[AM05] NiAs-type magnesium selenide, +0.75% (0001) biaxial strain: volume = 21.1 Å³/atom
[DFT-HSE06] Sr2SiF8 (C2/m), under uniaxial strain of +2% in the [001] direction: volume = 14.5 Å³/atom
[EAM (force field)] Ti2MoCu (P4/mmm) (remark: doubtful: it relaxed to a cell whose proportions differ from the given one's by over 8%): volume = 15.8 Å³/atom
[DFT-r2SCAN] V2Ni2PtPd (Pmm2), -0.5% biaxial strain in the (100) plane: volume = 12.7 Å³/atom
[DFT (LDA)] Cd2GeSiAs4 (I-42m): volume = 24.0 Å³/atom
[DFT-PBEsol] Al2B3N5 (I-4m2), +2% biaxial strain in the (100) plane: volume = 7.8 Å³/atom
[DFT-HSE06] Ba4AsP11 (P1): volume = 25.5 Å³/atom
[PET-OMat-S (machine-learned potential)] RhPdZnGe (P4mm): volume = 14.6 Å³/atom